Within DFT (PBEsol), CaTiMnP2 (space group I-4m2) is found to have an energy of formation of -0.93 eV/atom.
Li2CdGeSe3Te (space group No. 8) was studied in DFT (PBEsol), where its energy of formation equals -0.65 eV/atom.
Within r2SCAN meta-GGA, intermetallic WAl5 (space group No. 155) is found to have an energy of formation of -0.17 eV/atom.
MgHg3Te4 (space group R3m) was studied in DFT-LDA, where its energy of formation equals -0.28 eV/atom.
Within DFT-LDA, Mg2GeSiN4 (space group No. 121) (remark: doubtful: it includes the strain energy of another functional's geometry) is found to have an energy of formation of -1.22 eV/atom.
Hg3PbTe4 (mercury lead telluride) (space group No. 215) was studied in HSE06 hybrid DFT, where its energy of formation equals -0.23 eV/atom.
Within r2SCAN meta-GGA, intermetallic Sc4Pt2PdLi (space group No. 166) is found to have an energy of formation of -0.98 eV/atom.
Within GAM, Ag2CuPbSe4 (silver copper lead selenide) (space group No. 82) (remark: doubtful: it includes the strain energy of another functional's geometry) is found to have an energy of formation of -0.01 eV/atom.
TiNb2PtCu6 (space group P4mm) was studied in DFT-LDA, where its energy of formation equals -0.08 eV/atom.
Within r2SCAN meta-GGA, Sn4P5 (tin phosphide) (space group No. 12) (remark: doubtful: it includes the strain energy of another functional's geometry) is found to have an energy of formation of 0.18 eV/atom.
Within DFT (PBEsol), KGaTe2 (space group I-42d) is found to have an energy of formation of -0.63 eV/atom.
Co3Ni3Al5Ge (cobalt nickel aluminum germanide) (space group No. 35) was studied in DFT (PBEsol), where its energy of formation equals -0.57 eV/atom.